Formula	Space group	System	Method	Remark	Result
(11-20) Ti₂CAs surface	R-3m, #166	thickness t = 9.5 Å	LDA	doubtful: it includes the strain energy of another functional's geometry	surface energy 2.27 J m-2
GaPtZr	P-62c, #190	Y substitutional on Zr (Y_Zr), 1 out of 12	PBEsol	-	density of states within about 0.4 eV of the Fermi energy 0.411 states/eV per atom
Ra2Sn	Fm-3m	(311) surface, 10.2 Å film	r2SCAN	-	WF 2.33 eV
BaTeS₂	P4mm, #99	-	r2SCAN-L	-	calculated energy band gap 0.00 eV
RbLiCdS2	I-4m2	Pd substituting for Li, 1 in 5	r2SCAN+rVV10	doubtful: this method may have relaxed the cell to another structure than the given one	calculated widest DOS gap near the Fermi level E_F 1.422 eV; calculated energy separation between the highest filled and lowest empty states 0.450 eV
ordered HfS₁.₅Se₀.₅	P3m1, #156	As substitutional on S (As_S) (site 1 of 3), 1 out of 12	MGGAC	doubtful	net spin magnetisation per cell 1 Bohr magnetons; largest single-site spin moment (m_max) 0.303 Bohr magnetons
MgCa₂Ba	P4mm, #99	-	PET-OMat-S (machine-learned potential)	-	isotropic shear modulus μ (Hill approximation) 7.52 GPa; isotropic Young's modulus in the Voigt–Reuss–Hill (VRH) scheme 19.39 GPa; elastic modulus C11 21.54 GPa; elastic modulus C12 10.90 GPa; elastic modulus C13 14.04 GPa; elastic modulus C33 17.33 GPa
Sn₄Ir₃RhCa₂	P-4m2, #115	neutral Ir monovacancy (V_Ir) (4-fold site), supercell size: 30 atoms	SG4	-	density of states within about 0.4 eV of the Fermi energy 0.519 states/eV per atom
Ba2CuTeO6	I4/mmm	neutral O vacancy (5-fold site), 30-atom cell, from the pure elements	HSE06	doubtful: it includes the strain energy of another functional's geometry	E_form 2.88 eV
ordered Cd₀.₅Zn₀.₅S₀.₇₅Se₀.₂₅	R3m, #160	-	SevenNet-0 (machine-learned potential)	-	lowest zone-center optical phonon frequency (negative if imaginary) 36.15 cm^-1
SnPb₅S₃Se₃	P3m1, #156	As substitutional on S (As_S) (site 2 of 3), 8.33% As-doped	HSE06	-	calculated widest DOS gap near the Fermi level E_F 0.461 eV; calculated energy separation between the highest filled and lowest empty states 0.000 eV
Zn4Si3GeO12	Cm	-	r2SCAN	-	formation energy from the elements -2.29 eV/atom
SnGe3S2Te2	Pm	Sb substituting for Ge (next to 1 S), 1 in 12	PBEsol	-	substitutional energy 0.56 eV
Ge₂SiC	Pm, #6	neutral C monovacancy (V_C) (site 1 of 3), supercell size: 24 atoms	r2SCAN	-	average outward displacement of the defect's nearest neighbors -0.131 angstrom; greatest distance moved by any host atom 0.396 angstrom
Sn₅CdTeS₅	Cm, #8	-	r2SCAN	-	effective mass of electrons 0.23 m₀
gadolinium indate (GdInO₃)	P6₃cm, #185	-	HSE06	-	calculated widest DOS gap near the Fermi level E_F 3.413 eV; calculated energy separation between the highest filled and lowest empty states 3.413 eV; largest single-site spin moment (m_max) 6.940 Bohr magnetons